Computed values

Formula, Case, Functional, Remark, Result
an O vacancy near the interface of amorphous Al2O3 on β-Ga2O3(-201), 0.7 Å into the amorphous Al2O3 from interface 2, TASK, one site in one model; shallow levels aren't counted; a lower structure may be missing, "favored defect charge state with the Fermi level at EV of β-Ga2O3 2 e; lowest-formation-energy charge state, EF at CBM of β-Ga2O3 0.00 e"
AlN, "substitutional S on the N site paired with substitutional Hf on the Al site (S_{N}–Hf_{Al}), charge 0, spin 1, about C3v symmetry, nucleus: N with 3 Al at 1.84 to 1.86 Å and 1 Hf at 2.10 Å, 2.1 Å from the atom with the most spin, mean of 3 alike", r2SCAN on HSE06 geometries, -, ¹⁴N NQCC -0.94 MHz; net unpaired spin inside the atomic Voronoi polyhedron 0.068 electrons
a Si dangling bond (backed by three C) with added Br near the interface of nitrided SiO2 on the polar faces of 4H-SiC, "0.7 Å into the 4H-SiC from interface 1, the Si face, (0001), of 4H-SiC against nitrided SiO2", r2SCAN meta-GGA, "one site in one model; the site was built around H, so may be tight; a lower structure may be missing; its depth differs with its charge; not checked against measurements", "energy required to remove the Br atom to a free neutral atom at fixed defect charge 0 3.42 eV; Br binding energy Eb (vs. free atom, positive = bound, EF at the 4H-SiC VBM) 2.35 eV; bromine binding energy referenced to the isolated atom (Fermi energy at the center of the 4H-SiC bandgap, positive if favorable) 3.42 eV; binding energy relative to an isolated Br atom with the Fermi level at the conduction band minimum of 4H-SiC (positive = bound) 3.25 eV"
outward O diffusion at Ti5Si3(0001) (Si/Ti termination), "oxygen overlayer of 10.4 atoms/nm² (5 per cell), most loosely bound atom migrating from its most stable interstitial site in the top 2.15 Å to its most stable adsorption site, others left adsorbed", BEEF-vdW + harmonic transition-state theory on rescaled rev-vdW-DF2 geometries and vibrations, not checked against measurements; the saddle leads to a state with another adatom moved, common logarithm of the first-order rate constant (s⁻¹) at 200 °C -12.4; common logarithm of the first-order rate constant (s⁻¹) at 300 °C -8.0; common logarithm of the first-order rate constant (s⁻¹) at 400 °C -4.9